r²SCAN ΔSCF on r²SCAN+rVV10 geometries run on bare hexagonal La2O3(0001), F atom (bonded to 3 La of the surface; F-surface La 2.46 to 2.59 Å) of reacted XeF2 (split into Xe (on La) and 2 × F (on La)), coverage 0.83 per nm² (remark: not checked against measurements; other products may be lower) finished: initial-state contribution to the F 1s core-level shift relative to F bonded to Xe in gas-phase XeF2 = -1.22 eV